Calculations on BaSr2Zn [P4mm] with WC (remark: doubtful: it includes the strain energy of another functional's geometry) yield an energy of formation of -0.1 eV per atom. With PET-OMat-S (machine-learned potential), we obtain for GaAlPSb [P3m1] an energy of formation of -0.3 eV per atom. Calculations on NaRuF6 [P312] with PBEsol yield an energy of formation of -2.1 eV per atom. Calculations on CoAuIn4 [P4/mmm] with r2SCAN yield an energy of formation of -0.1 eV per atom. Calculations on AlGa3SnAs2Se [Cm] with optB86b-vdW (remark: doubtful: it includes the strain energy of another functional's geometry) yield an energy of formation of -0.3 eV per atom. With PBEsol, we obtain for NaBGeO4 [I-4] an energy of formation of -2.1 eV per atom. With vdW-DF2, we obtain for Ni6SnSb [P-6m2] an energy of formation of 0.0 eV per atom. With optB88-vdW, we obtain for Fe2InPb [Imm2] (remark: doubtful: it includes the strain energy of another functional's geometry) an energy of formation of 0.2 eV per atom. With HSE06, we obtain for La3ScS4 [Pm-3m] an energy of formation of -2.2 eV per atom. Calculations on Mo4N3 [Cmmm] with HSE06 yield an energy of formation of -0.3 eV per atom. Calculations on Rb2Mg2SbBi [P4mm] with vdW-DF yield an energy of formation of -0.6 eV per atom. Calculations on ScZn2 [P-62m] with PBEsol yield an energy of formation of -0.4 eV per atom. Calculations on Li2TlAsI6 [R-3] with MS-B86bl yield an energy of formation of -0.7 eV per atom. Calculations on Ba2SnBiO6 [Fm-3m] with MACE-MPA-0 (machine-learned potential) yield an energy of formation of -2.1 eV per atom. With r2SCAN, we obtain for Pb2Sn2SeSTe2 [Pm] an energy of formation of -0.5 eV per atom. With r2SCAN, we obtain for La2Zn2AsSbO2 [P4mm] an energy of formation of -2.0 eV per atom. With PBEsol, we obtain for RbKInF5 [Pmmm] an energy of formation of -2.7 eV per atom. Calculations on AuSbSe2 [R-3m] with LDA yield an energy of formation of 0.1 eV per atom. With RPA@r²SCAN, we obtain for PdAg [P-6m2] an energy of formation of -0.1 eV per atom. With PBEsol, we obtain for RbZnSb [P-6m2] an energy of formation of -0.4 eV per atom. Calculations on TiSn2Se6 [R-3] with mBEEF (remark: doubtful: it includes the strain energy of another functional's geometry) yield an energy of formation of -0.5 eV per atom. With PBEsol, we obtain for TiIrPt [P63/mmc] an energy of formation of -0.8 eV per atom. With LDA, we obtain for Ta8Co3C [P422] (remark: doubtful: it includes the strain energy of another functional's geometry) an energy of formation of -0.2 eV per atom. Calculations on CuAu-ordered CuAlSe2 [P-4m2] with r2SCAN yield an energy of formation of -0.7 eV per atom.